Computed values

clean TiN (100) facet, reaction [C6H13S]* + Ru(tmm)(CO)3 → [C6H13S]Ru(tmm)(CO)2* + CO (Ru(tmm)(CO)3 = tricarbonyl(trimethylenemethane)ruthenium) at a full inhibitor layer of hexanethiol (bound by HexSH → C6H13S* + ½ H2; 5.6 per nm²), less one molecule per cell,, 1.78 nm² supercell, gas pressure 10 Pa by transition-state theory on rev-vdW-DF2//r2SCAN+rVV10 (remark: not checked against measurements; a higher saddle may lie on the way; an unconfirmed saddle; its electronic state is in doubt; other bonds change too; with estimated vibrations) → Arrhenius E_a of the reaction from the adsorbed state at 250 °C 3.20 eV, decadic logarithm of the rate coefficient in s⁻¹ for reaction out of the adsorbed state at 250 °C -19.6
elementary step CCHCHC(O)CHC* + * → CCHCHCCHC* + O* on Rh(111) by RPBE//rev-vdW-DF2 → forward barrier E_a,fwd, referenced to the adsorbed reactant 0.82 eV
a free-standing (0001) film of 10 cation layers cut from wurtzite (P63mc) AlN, 2×2 cell, with 3 × (OH⁻ added on the positive face and H⁺ added on the negative face) per 33 Å² cell by r2SCAN on r2SCAN+rVV10 geometries (remark: not checked against measurements) → specific surface energy (mean of both faces, relative to the crystal and free H2O at 0 K) -0.13 J/m2, formation energy from bulk wurtzite (P63mc) and free H2O molecules at 0 K -13.3 meV per cation, ΔE_rxn per pair of charges added to the faces (clean-slab reference, H2O consumed, exothermic if negative) -5.693 eV
Si DB with N_2O backbonding near the Si2N2O/Si(001) interface, 3.5 Å into the amorphous Si2N2O from interface 1, E_F at the VBM of Si, vs. H2 molecules by HISS (remark: one site in one model; not checked against measurements) → formation energy of the defect in charge state +1 relative to the same site passivated by hydrogen 2.25 eV, formation energy of the defect in charge state 0 relative to the same site passivated by hydrogen 1.90 eV, formation energy of the defect in charge state -1 relative to the same site passivated by hydrogen 3.58 eV